Crystal & Space group & Theory & Remark & Heat of formation [eV/atom] \\
\hline
tetragonal intermetallic Ba$_4$ZnCd & #129 & r²SCAN & doubtful: it includes the strain energy of another functional's geometry & -0.2 \\
cubic intermetallic MgTaCo$_2$ & #225 & LDA & doubtful & -0.2 \\
MgHg2ZnTe4 & R3m & WC & - & -0.3 \\
tetragonal intermetallic Mn$_4$PdPtNi$_4$ & #83 & LDA & - & 0.0 \\
211 MAX phase Nb$_2$AlC & - & PBEsol & - & -0.6 \\
monoclinic intermetallic Ba$_2$PtCu & #11 & SCAN & doubtful: it includes the strain energy of another functional's geometry & -0.5 \\
cubic zinc copper sulfide (Zn$_3$CuS$_4$) & #215 & HSE06 & doubtful: it includes the strain energy of another functional's geometry & -0.7 \\
tetragonal intermetallic W$_5$Mn$_3$ & #139 & PBEsol & doubtful & 0.1 \\